- film of Pt3Nb on a-HfO2: r²SCAN with HSE06 band edges (remark: a learned potential made the glass; doubtful) p-type SBH 3.306 eV